First-principles data

When Sc3MnS6 (R3) is calculated with DFT (PBEsol), the electronic DOS in a window of about ±0.4 eV centered on the Fermi energy is 0.272 states/eV per atom, the degree of spin polarisation around EF is 79.92 % and the maximum site-projected spin moment is 3.487 μB.

We ran BEEF-vdW on a neutral palladium-site vacancy (4-fold site) in La2Pd3ZnGe4 (P-4m2) (30-atom supercell) and found that its electronic DOS in a window of about ±0.4 eV centered on the Fermi energy is 0.450 states/eV per atom.

When Fe2Pt2PdMn3 (C2/m) is calculated with hybrid DFT (HSE06), the electronic DOS in a window of about ±0.4 eV centered on the Fermi energy is 0.280 states/eV per atom, the degree of spin polarisation around EF is -31.32 % and the maximum site-projected spin moment is 4.159 μB.

When Cd substituting for In (site 1 of 2) in Pd12CuIn3 (P4/mmm) (1 in 6) is calculated with hybrid DFT (HSE06), the electronic DOS in a window of about ±0.4 eV centered on the Fermi energy is 0.522 states/eV per atom.